Crystal  Space group  Case  Theory  Theoretical band gap [eV]
tetragonal Al4IrRh3  #123  +1% biaxial strain in the (110) plane  TM  0.00